## free-standing 2H-WS2 monolayer with an adsorbed W atom
HSE06 results
remark: the same atoms are lower as another defect; such sites, shapes and spins missed their lab check
total spin moment, charge state +1: 5 μ_B
total spin moment, charge state 0: 0.0 μ_B
total spin moment, charge state -1: 1 μ_B

## near-interfacial V_O defect containing 2 added H atoms, a-Al2O3 on a-InGaZn4O7, depth in a-Al2O3 = 5.2 Å, relative to interface 1
HSE06 results
remark: one site in one model; the passivant doesn't stay bonded at the defect
M_tot (spin) for charge state +4: 0.00 μ_B

## WSi2N4 (monolayer, free-standing), defect: V_Si
HSE06 results
remark: the spin is unsure; a carrier spreads over the cell; such sites, shapes and spins missed their lab check
total spin moment, charge state 0: 2 μ_B

## nitrogen on the oxygen site with added fluorine near the interface of a-Al2O3 on a-InGaZnO4, depth in a-InGaZnO4 = 2.5 Å, relative to interface 1
HSE06 results
remark: one site in one model
M_tot (spin) for charge state -1: 1 μ_B
largest Hirshfeld-projected spin on any one atom, an N atom, charge state -1: 0.67 μ_B

## dangling bond on an N atom bonded to two Si, near the Si2N2O–Si(001) interface, depth in a-Si2N2O = 4.7 Å, relative to interface 2
HSE06 results
remark: one site in one model
M_tot (spin) for charge state 0: 1 μ_B
closest-neighbor bond length of the N atom, to Si, charge state 0: 1.71 Å
net atomic charge on the N atom from IAO population analysis, charge state 0: -0.74 e
largest Hirshfeld-projected spin on any one atom, an N atom, charge state 0: 0.73 μ_B

## O vacancy near the interface of m-HfO2(001) on a-SiO2, distance to interface 2 = 4.6 Å, in a-SiO2, Si coordination number 2
HSE06 results
remark: one site in one model
M_tot (spin) for charge state +2: 0.00 μ_B
minimum silicon–silicon separation across the vacancy in the +2 charge state: 3.81 Å

## interstitial H near the interface of SiO2 on Si(001) under 1.5% biaxial tension, site in a-SiO2 at 0.4 Å from interface no. 1, bound to 1 Si in the +1 state and to 1 H in the -1 state
HSE06 results
remark: one site in one model; the defect moves or rebonds away from this site; its depth differs with its charge
M_tot (spin) for charge state -1: 0.00 μ_B
H–H bond length, the shortest bond of the H atom, in charge state -1: 0.744 Å
net atomic charge on the H atom from IAO population analysis, charge state -1: -0.01 e

## Si vacancy (V_Si) near the interface of a coherent Si0.5Ge0.5 film on Si(001), d = 3.4 Å into Si from interface 1, 4 bonded Si neighbours
HSE06 results
remark: one site in one model
M_tot (spin) for charge state -2: 0.00 μ_B
minimum silicon–silicon separation across the vacancy in the -2 charge state: 2.62 Å

## O vacancy decorated with NH near the interface of amorphous HfO2 on amorphous InGaZn4O7, depth in a-HfO2 = 0.2 Å, relative to interface 1
HSE06 results
remark: one site in one model
M_tot (spin) for charge state +2: 0.00 μ_B

## O vacancy with added H near the amorphous SiO2/amorphous InGaZnO4 interface (model 2), depth in a-SiO2 = 5.7 Å, relative to interface 2
HSE06 results
remark: one site in one model
M_tot (spin) for charge state -1: 0.00 μ_B
closest-neighbor bond length of the H atom, to Si, charge state -1: 1.466 Å
net atomic charge on the H atom from IAO population analysis, charge state -1: -0.16 e

## O vacancy with one extra H atom near the interface between (001)-oriented bixbyite In2O3 and an amorphous Al2O3 overlayer, depth in a-Al2O3 = 5.2 Å, relative to interface 1
HSE06 results
remark: one site in one model
M_tot (spin) for charge state +1: 0.00 μ_B
closest-neighbor bond length of the H atom, to Al, charge state +1: 1.581 Å
net atomic charge on the H atom from IAO population analysis, charge state +1: -0.28 e

## adatom of O on free-standing monolayer MoS2 (2H) under 2% biaxial compression
HSE06 results
remark: such sites, shapes and spins missed their lab check
total spin moment, charge state 0: 0.0 μ_B
shortest O–S bond length, charge state 0: 1.46 Å
O height above the top atomic layer in charge state 0: 1.37 Å
q_Bader(O), charge state 0: -1.25 e
total spin moment, charge state -1: 1 μ_B
shortest O–S bond length, charge state -1: 1.47 Å

## Hf adatom on a freestanding h-BN monolayer
HSE06 results
remark: such sites, shapes and spins missed their lab check
total spin moment, charge state +2: 2 μ_B
shortest Hf–N bond length, charge state +2: 2.31 Å
q_Bader(Hf), charge state +2: 1.51 e
total spin moment, charge state +1: 3 μ_B
shortest Hf–N bond length, charge state +1: 2.44 Å
q_Bader(Hf), charge state +1: 0.98 e

## Si_2O≡Si dangling bond near the interface in Si(001)/SiO2/HfO2, at a depth of 0.6 Å in Si, measured from interface 1 between its upper (001) face and SiO2
HSE06 results
remark: one site in one model
M_tot (spin) for charge state 0: 1 μ_B
closest-neighbor bond length of the Si atom, to O, charge state 0: 1.659 Å
net atomic charge on the Si atom from IAO population analysis, charge state 0: 0.52 e
largest Hirshfeld-projected spin on any one atom, an Si atom, charge state 0: 0.55 μ_B

## V_O near the interface of amorphous HfO2 deposited on monolayer WSe2, distance to interface 2 = 3.5 Å, in a-HfO2, Hf coordination number 4
HSE06+D3(BJ) results
remark: one site in one model
M_tot (spin) for charge state +2: 0.00 μ_B
minimum hafnium–hafnium separation across the vacancy in the +2 charge state: 3.33 Å

## near-interfacial V_O defect with one F atom added, a-Al2O3 on a-In3GaZn2O8, depth in a-In3GaZn2O8 = 0.6 Å, relative to interface 2
HSE06 results
remark: one site in one model
M_tot (spin) for charge state +1: 0.00 μ_B
closest-neighbor bond length of the F atom, to Al, charge state +1: 1.728 Å
net atomic charge on the F atom from IAO population analysis, charge state +1: -0.51 e